First-principles data

Q: What does r2SCAN+rVV10 give for Rb3TiSe3 (C2/m)?
A: The average Bader charge of Rb is 0.79 e, the average Bader charge of Ti is 1.48 e and the average Bader charge of Se is -1.29 e.

Q: What does DFT-r2SCAN give for BaRh2Zn (R3m)?
A: The average Bader charge of Ba is 1.26 e, the average Bader charge of Rh is -0.67 e and the average Bader charge of Zn is 0.07 e.

Task: estimate the DFT-r2SCAN result for La3Au3Zn (C2/m).
Answer: average Bader charge of La 1.48 e, average Bader charge of Au -1.43 e and average Bader charge of Zn -0.14 e

Task: estimate the DFT-r2SCAN result for LaAu2Ga3 (P6/mmm).
Answer: average Bader charge of La 1.58 e, average Bader charge of Au -0.92 e and average Bader charge of Ga 0.09 e

Q: What does r2SCAN+rVV10 give for C6H4ClN3 (Fdd2)?
A: The average Bader charge of C is 0.13 e, the average Bader charge of H is 0.09 e, the average Bader charge of N is -0.44 e and the average Bader charge of Cl is 0.20 e.

Q: What does r2SCAN+U give for Rb2PuI4Cl2 (C2/m)?
A: The average Bader charge of Rb is 0.87 e, the average Bader charge of Pu is 2.01 e, the average Bader charge of I is -0.60 e and the average Bader charge of Cl is -0.69 e.

Task: estimate the DFT-r2SCAN result for ZnGaAl2 (P6_3/mmc).
Answer: average Bader charge of Zn -0.45 e, average Bader charge of Ga -0.55 e and average Bader charge of Al 0.50 e

Q: What does r2SCAN+U give for thortveitite-type Cu2As2O7?
A: The average Bader charge of Cu is 1.33 e, the average Bader charge of As is 2.90 e and the average Bader charge of O is -1.21 e.

Task: estimate the r2SCAN+U result for Ca2La8Cr5Ti5O30 (P-1).
Answer: average Bader charge of Ca 1.61 e, average Bader charge of La 2.14 e, average Bader charge of Cr 1.86 e, average Bader charge of Ti 2.18 e and average Bader charge of O -1.35 e

Q: What does DFT-r2SCAN give for MgPd14As (Amm2)?
A: The average Bader charge of Mg is 1.62 e, the average Bader charge of Pd is -0.12 e and the average Bader charge of As is 0.05 e.

Q: What does r2SCAN+rVV10 give for SrReCl6 (R-3)?
A: The average Bader charge of Sr is 1.66 e, the average Bader charge of Re is 1.85 e and the average Bader charge of Cl is -0.59 e.

Q: What does DFT-r2SCAN give for EuPt2InSi (P4/nmm)?
A: The average Bader charge of Eu is 1.46 e, the average Bader charge of Pt is -1.44 e, the average Bader charge of In is 0.38 e and the average Bader charge of Si is 1.03 e.

Task: estimate the DFT-r2SCAN result for Na2BaThF8 (C2).
Answer: average Bader charge of Na 0.91 e, average Bader charge of Ba 1.73 e, average Bader charge of Th 3.02 e and average Bader charge of F -0.82 e

Q: What does r2SCAN+U give for Sr2MnUO6 (P2_1/c)?
A: The average Bader charge of Sr is 1.63 e, the average Bader charge of Mn is 1.58 e, the average Bader charge of U is 2.91 e and the average Bader charge of O is -1.29 e.

Task: estimate the r2SCAN+rVV10 result for Al2Se3 (P3m1).
Answer: average Bader charge of Al 2.22 e and average Bader charge of Se -1.48 e

Task: estimate the DFT-r2SCAN result for Fe5Al2 (R-3m).
Answer: average Bader charge of Fe -0.54 e and average Bader charge of Al 1.34 e

Q: What does r2SCAN+rVV10 give for Ba2Sc2Bi2As (I4/mmm)?
A: The average Bader charge of Ba is 1.21 e, the average Bader charge of Sc is 1.54 e, the average Bader charge of Bi is -1.77 e and the average Bader charge of As is -1.94 e.

Task: estimate the DFT-r2SCAN result for Sr2AuSn3 (Fmmm).
Answer: average Bader charge of Sr 1.43 e, average Bader charge of Au -1.12 e and average Bader charge of Sn -0.58 e

Q: What does r2SCAN+rVV10 give for NbSe2Br2 (C2/m)?
A: The average Bader charge of Nb is 1.64 e, the average Bader charge of Se is -0.27 e and the average Bader charge of Br is -0.55 e.

Task: estimate the DFT-r2SCAN result for CaY2Cu6 (P6/mmm).
Answer: average Bader charge of Ca 1.37 e, average Bader charge of Y 1.69 e and average Bader charge of Cu -0.79 e

Q: What does r2SCAN+rVV10 give for C11H12CuMoN2O9P2 (P-1)?
A: The average Bader charge of N is -1.32 e, the average Bader charge of H is 0.20 e, the average Bader charge of Cu is 1.23 e, the average Bader charge of Mo is 2.83 e, the average Bader charge of C is 0.06 e and the average Bader charge of P is 3.67 e.

Q: What does DFT-r2SCAN give for CuReO3F2 (P2_1/m)?
A: The average Bader charge of Cu is 1.10 e, the average Bader charge of Re is 3.10 e, the average Bader charge of O is -0.93 e and the average Bader charge of F is -0.71 e.

Task: estimate the DFT-r2SCAN result for Li2NpPuS4 (P2/m).
Answer: average Bader charge of Li 0.91 e, average Bader charge of Np 1.87 e, average Bader charge of Pu 1.78 e and average Bader charge of S -1.37 e

Task: estimate the r2SCAN+rVV10 result for SiP4H8 (P2_1/c).
Answer: average Bader charge of Si 2.09 e, average Bader charge of P 0.46 e and average Bader charge of H -0.49 e